First-principles data

rhombohedral bismuth triselenide, Mo_{i} center; DFT-HSE06 (remark: this charge state isn't settled); shortest Mo–Se separation, defect charge +3 2.64 Å